## LiSbSiO5 in Cc
DFT-r2SCAN results
density: 4.28 g/cm³
energy above competing phases: 5 meV/atom
cohesive energy: 5.16 eV/atom

## monoclinic LiNi<sub>2</sub>RhO<sub>6</sub> in C2/m, No. 12
DFT-r2SCAN results
net magnetic moment: 0.00 μB/atom

## Sr3Rh8B6 in Fmmm
DFT-r2SCAN results
net magnetic moment: 0.00 μB/atom

## cubic U<sub>4</sub>Ga<sub>13</sub> in Im-3m, No. 229
DFT-PBE results
density: 9.46 g/cm³
energy above competing phases: 40 meV/atom
cohesive energy: 3.69 eV/atom
states at Fermi level: 0.85 per eV per atom

## monoclinic B<sub>2</sub>H<sub>6</sub> in P2<sub>1</sub>/c, No. 14
r2SCAN+rVV10 results
lattice energy: 25.4 kJ/mol

## tetragonal Zr<sub>2</sub>Cd in I4/mmm, No. 139
DFT-r2SCAN results
volume: 22.2 Å³/atom

## hexagonal Ta<sub>3</sub>V<sub>2</sub>B<sub>3</sub> in P6<sub>3</sub>/mcm, No. 193
DFT-PBE results
net magnetic moment: 0.00 μB/atom

## PrRu2Ga2B in P4/mmm
DFT-PBE results
remark: 4f moments left out
net magnetic moment: 0.00 μB/atom

## α-SnS in Pnma
DFT-HSE06 results
computed band gap: 1.11 eV
measured: band gap 1.1 eV (herzenbergite, indirect)

## monoclinic K<sub>2</sub>Ni(PO<sub>4</sub>)(OH) in P2<sub>1</sub>/m, No. 11
DFT-r2SCAN results
density: 3.07 g/cm³
cohesive energy: 4.59 eV/atom

## hexagonal YCuSn in P6<sub>3</sub>mc, No. 186
DFT-r2SCAN results
volume: 21.5 Å³/atom

## rhombohedral YRh(BO<sub>3</sub>)<sub>2</sub> in R-3, No. 148
DFT-HSE06 results
computed band gap: 3.85 eV

## tetragonal Ac<sub>2</sub>NiFeO<sub>6</sub> in I4/m, No. 87
r2SCAN+U results
largest atomic moment: 3.73 μB
magnetisation: 0.57 T
size of the spin polarisation at Fermi level: 100 %
lead of parallel spins over the best other order: 33 meV per magnetic atom

## BOF in Pbca
DFT-HSE06 results
computed band gap: 11.33 eV

## monoclinic CeZrTaO<sub>6</sub> in Cm, No. 8
DFT-PBE results
largest atomic moment: 0.93 μB
magnetisation: 0.09 T
lead of parallel spins over the best other order: 0.0 meV per magnetic atom

## tetragonal YPt<sub>4</sub>Al<sub>4</sub> in P4/nmm, No. 129
DFT-r2SCAN results
volume: 16.6 Å³/atom